| Compound | Case | Method | Remark | Result |
|---|---|---|---|---|
| bixbyite indium sesquioxide | tellurium-on-oxygen substitution, spin state with total moment 1 μB for defect charge +5 and 0 μB for defect charge +4 | r²SCAN | one charge is never the lowest (negative U); it has rearranged away from the named sites; an unsure charge correction; one charge would lose its carrier to a band; the host also self-traps holes; such energies were too low in their lab check | vertical photoionization energy (hole release from charge +5) 0.76 eV |
| monoclinic zirconium oxide | lead-on-zirconium substitution, spin state with total moment 1 μB for defect charge +1 and 0 μB for defect charge 0 | HSE | the host also self-traps holes; such energies were too low in their lab check | vertical photoionization energy (hole release from charge +1) 1.82 eV |